## amorphous oxide with a metal composition of In:Ga:Zn = 5:1:6, Zn atom (neighbours O at 1.89, 1.92 and 1.95 Å; nearest metal Zn at 2.77 Å; 1.81 Å from the defect) at an O vacancy (charge +1; the missing O was bonded to 1 In, 1 Ga and 2 Zn; nearest metals Zn at 1.8 Å, Zn at 1.8 Å, In at 2.6 Å, Ga at 2.9 Å and Zn at 3.5 Å)
r²SCAN results
remark: not checked against measurements; a learned potential made the glass; it may ionize in a larger cell; the isotropic part lacks core polarization; this form is never the stable one in HSE06
isotropic ⁶⁷Zn hyperfine coupling: 169 MHz
principal ⁶⁷Zn hyperfine value (smallest in size): 159 MHz
principal ⁶⁷Zn hyperfine value (middle in size): 161 MHz
principal ⁶⁷Zn hyperfine value (largest in size): 187 MHz

## amorphous gallium-zinc oxide (1:2 Ga:Zn), Zn atom (neighbours O at 1.96, 1.98, 2.00 and 2.21 Å; nearest metal Ga at 2.88 Å; 2.46 Å from the defect) at an O vacancy (charge +1; the missing O was bonded to 2 Ga and 1 Zn; nearest metals Ga at 1.7 Å, Zn at 1.9 Å, Zn at 2.5 Å, Ga at 3.2 Å and Zn at 3.6 Å)
HSE06 on r²SCAN geometries results
remark: not checked against measurements; a learned potential made the glass; the isotropic part lacks core polarization; this form is never the stable one in HSE06
isotropic ⁶⁷Zn hyperfine coupling: 11.6 MHz
principal ⁶⁷Zn hyperfine value (smallest in size): 9.9 MHz
principal ⁶⁷Zn hyperfine value (middle in size): 10.3 MHz
principal ⁶⁷Zn hyperfine value (largest in size): 14.5 MHz

## InGaZnO$_{4}$ (amorphous), Zn atom (neighbours O at 1.92, 1.98, 1.99 and 2.03 Å; H at 1.71 Å; nearest metal Zn at 2.92 Å; 1.71 Å from the defect) at interstitial H (charge 0; as H on metal; nearest metals Zn at 1.7 Å, In at 2.2 Å, Ga at 2.7 Å, Ga at 3.1 Å and Ga at 3.2 Å)
r²SCAN results
remark: a learned potential made the glass; the structure isn't a minimum in HSE06; the isotropic part lacks core polarization; this form is never the stable one in HSE06
isotropic ⁶⁷Zn hyperfine coupling: -67.1 MHz
principal ⁶⁷Zn hyperfine value (smallest in size): -43.4 MHz
principal ⁶⁷Zn hyperfine value (middle in size): -72.3 MHz
principal ⁶⁷Zn hyperfine value (largest in size): -85.6 MHz

## amorphous gallium-zinc oxide (1:5 Ga:Zn), Zn atom (neighbours O at 1.83, 1.91 and 2.09 Å; nearest metal Ga at 2.79 Å; 1.91 Å from the defect) at an O vacancy (charge +1; the missing O was bonded to 1 Ga and 3 Zn; nearest metals Ga at 1.7 Å, Zn at 1.9 Å, Zn at 2.5 Å, Zn at 2.7 Å and Ga at 3.2 Å)
LAK on r²SCAN geometries results
remark: not checked against measurements; a learned potential made the glass; the isotropic part lacks core polarization; this form is never the stable one in HSE06
isotropic ⁶⁷Zn hyperfine coupling: 18.5 MHz
principal ⁶⁷Zn hyperfine value (smallest in size): 8.5 MHz
principal ⁶⁷Zn hyperfine value (middle in size): 15.7 MHz
principal ⁶⁷Zn hyperfine value (largest in size): 31.3 MHz

## amorphous In-Ga-Zn oxide (In:Ga:Zn = 2:1:2), Zn atom (neighbours O at 1.94, 1.94, 1.99 and 2.27 Å; H at 1.70 Å; nearest metal In at 3.02 Å; 1.7 Å from the defect) at interstitial H (charge 0; as H on metal; nearest metals Zn at 1.7 Å, Zn at 2.8 Å, Ga at 2.9 Å, In at 3.2 Å and In at 3.3 Å)
HSE06 on r²SCAN geometries results
remark: a learned potential made the glass; the structure isn't a minimum in HSE06; the isotropic part lacks core polarization; this form is never the stable one in HSE06
isotropic ⁶⁷Zn hyperfine coupling: 1.1 MHz
principal ⁶⁷Zn hyperfine value (smallest in size): -6.5 MHz
principal ⁶⁷Zn hyperfine value (middle in size): -15.2 MHz
principal ⁶⁷Zn hyperfine value (largest in size): 25.0 MHz

## amorphous gallium-zinc oxide (2:1 Ga:Zn), metal with the most spin at interstitial H (charge 0; with a neutral H atom or a hole on O)
HSE06 on r²SCAN geometries results
remark: a learned potential made the glass; the isotropic part lacks core polarization; such forms are almost never the stable ones; some sites aren't minima in HSE06
isotropic ⁶⁷Zn hyperfine coupling (mean over 4 sites where that is Zn): -60.0 MHz
isotropic ⁶⁷Zn hyperfine coupling (lowest of 4 sites where that is Zn): -78.0 MHz
isotropic ⁶⁷Zn hyperfine coupling (highest of 4 sites where that is Zn): -42.0 MHz
scatter (1σ) of the isotropic ⁶⁷Zn hyperfine coupling (over 4 sites where that is Zn): 20 MHz

## amorphous gallium-zinc oxide (1:1 Ga:Zn), Zn atom (neighbours O at 1.91, 1.91 and 2.00 Å; nearest metal Zn at 2.80 Å; 4.52 Å from the defect) at an O vacancy (charge +1; the missing O was bonded to 2 Ga and 1 Zn; nearest metals Ga at 1.9 Å, Zn at 1.9 Å, Ga at 2.5 Å, Zn at 3.0 Å and Ga at 3.4 Å)
LAK on r²SCAN geometries results
remark: not checked against measurements; a learned potential made the glass; the isotropic part lacks core polarization; this form is never the stable one in HSE06
isotropic ⁶⁷Zn hyperfine coupling: 6.1 MHz
principal ⁶⁷Zn hyperfine value (smallest in size): 5.6 MHz
principal ⁶⁷Zn hyperfine value (middle in size): 6.0 MHz
principal ⁶⁷Zn hyperfine value (largest in size): 6.8 MHz

## amorphous oxide with a metal composition of In:Ga:Zn = 1:3:6, Zn atom (neighbours O at 1.93, 1.94, 2.00 and 2.01 Å; nearest metal Zn at 2.95 Å; 4.66 Å from the defect) at an O vacancy (charge +1; the missing O was bonded to 1 Ga and 3 Zn; nearest metals Zn at 1.7 Å, Zn at 2.0 Å, Zn at 2.6 Å, Ga at 2.7 Å and Ga at 3.4 Å)
LAK on r²SCAN geometries results
remark: not checked against measurements; a learned potential made the glass; the isotropic part lacks core polarization; this form is never the stable one in HSE06
isotropic ⁶⁷Zn hyperfine coupling: 6.8 MHz
principal ⁶⁷Zn hyperfine value (smallest in size): 6.3 MHz
principal ⁶⁷Zn hyperfine value (middle in size): 6.4 MHz
principal ⁶⁷Zn hyperfine value (largest in size): 7.8 MHz

## amorphous In-Ga-Zn oxide (In:Ga:Zn = 1:1:4), Zn atom (neighbours O at 1.98, 2.08, 2.09 and 2.16 Å; nearest metal Zn at 2.75 Å; 1.79 Å from the defect) at an O vacancy (charge +1; the missing O was bonded to 2 Ga and 1 Zn; nearest metals Ga at 1.6 Å, Zn at 1.8 Å, Ga at 2.0 Å, Ga at 3.3 Å and Ga at 3.4 Å)
HSE06 on r²SCAN geometries results
remark: not checked against measurements; a learned potential made the glass; it may ionize in a larger cell; the isotropic part lacks core polarization; this form is never the stable one in HSE06
isotropic ⁶⁷Zn hyperfine coupling: 99.0 MHz
principal ⁶⁷Zn hyperfine value (smallest in size): 92.0 MHz
principal ⁶⁷Zn hyperfine value (middle in size): 96.0 MHz
principal ⁶⁷Zn hyperfine value (largest in size): 108 MHz

## amorphous oxide with a metal composition of In:Ga:Zn = 1:3:2, Zn atom (neighbours O at 1.90, 1.96, 2.02, 2.10 and 2.13 Å; nearest metal Ga at 2.73 Å; 3.67 Å from the defect) at interstitial H (charge 0; as H on metal; nearest metals Zn at 1.6 Å, In at 2.2 Å, Ga at 2.5 Å, Ga at 3.1 Å and Ga at 3.2 Å)
HSE06 on r²SCAN geometries results
remark: a learned potential made the glass; the structure isn't a minimum in HSE06; the isotropic part lacks core polarization; this form is never the stable one in HSE06
isotropic ⁶⁷Zn hyperfine coupling: -45.6 MHz
principal ⁶⁷Zn hyperfine value (smallest in size): -33.0 MHz
principal ⁶⁷Zn hyperfine value (middle in size): -45.9 MHz
principal ⁶⁷Zn hyperfine value (largest in size): -58.1 MHz

## amorphous oxide with a metal composition of In:Ga:Zn = 1:1:2, Zn atom (neighbours O at 1.84, 1.92 and 1.95 Å; nearest metal In at 2.89 Å; 2.16 Å from the defect) at an O vacancy (charge +1; the missing O was bonded to 1 In, 1 Ga and 2 Zn; nearest metals Ga at 1.7 Å, Zn at 2.2 Å, In at 2.4 Å, Zn at 2.9 Å and Ga at 3.2 Å)
r²SCAN results
remark: not checked against measurements; a learned potential made the glass; the isotropic part lacks core polarization; this form is never the stable one in HSE06
isotropic ⁶⁷Zn hyperfine coupling: 25.7 MHz
principal ⁶⁷Zn hyperfine value (smallest in size): 19.8 MHz
principal ⁶⁷Zn hyperfine value (middle in size): 21.8 MHz
principal ⁶⁷Zn hyperfine value (largest in size): 35.6 MHz

## amorphous indium-zinc oxide (1:3 In:Zn), Zn atom (neighbours O at 1.94, 2.00 and 2.00 Å; nearest metal Zn at 2.84 Å; 1.94 Å from the defect) with the most spin in its sphere at an O vacancy (charge +1; the missing O was bonded to 1 In and 3 Zn; nearest metals Zn at 1.9 Å, Zn at 2.0 Å, Zn at 2.1 Å, In at 2.2 Å and Zn at 3.1 Å)
HSE06 on r²SCAN geometries results
remark: not checked against measurements; a learned potential made the glass; it may ionize in a larger cell; the isotropic part lacks core polarization; this form is never the stable one in HSE06
isotropic ⁶⁷Zn hyperfine coupling: 271 MHz
principal ⁶⁷Zn hyperfine value (smallest in size): 261 MHz
principal ⁶⁷Zn hyperfine value (middle in size): 262 MHz
principal ⁶⁷Zn hyperfine value (largest in size): 290 MHz

## amorphous oxide with a metal composition of In:Ga:Zn = 5:1:3, Zn atom (neighbours O at 1.94, 2.01 and 2.14 Å; nearest metal Ga at 2.87 Å; 2.02 Å from the defect) with the most spin in its sphere at an O vacancy (charge +1; the missing O was bonded to 2 In and 2 Zn; nearest metals Zn at 2.0 Å, Zn at 2.0 Å, In at 2.5 Å, In at 2.7 Å and Zn at 2.8 Å)
r²SCAN results
remark: not checked against measurements; a learned potential made the glass; it may ionize in a larger cell; the isotropic part lacks core polarization; this form is never the stable one in HSE06
isotropic ⁶⁷Zn hyperfine coupling: 368 MHz
principal ⁶⁷Zn hyperfine value (smallest in size): 359 MHz
principal ⁶⁷Zn hyperfine value (middle in size): 361 MHz
principal ⁶⁷Zn hyperfine value (largest in size): 384 MHz

## amorphous oxide with a metal composition of In:Ga:Zn = 2:1:3, metal with the most spin at interstitial H (charge 0; with a neutral H atom or a hole on O)
r²SCAN results
remark: a learned potential made the glass; the isotropic part lacks core polarization; such forms are almost never the stable ones; most sites ionize in HSE06
isotropic ⁶⁷Zn hyperfine coupling (mean over 4 sites where that is Zn): -19.0 MHz
isotropic ⁶⁷Zn hyperfine coupling (lowest of 4 sites where that is Zn): -58.0 MHz
isotropic ⁶⁷Zn hyperfine coupling (highest of 4 sites where that is Zn): 30.0 MHz
scatter (1σ) of the isotropic ⁶⁷Zn hyperfine coupling (over 4 sites where that is Zn): 36 MHz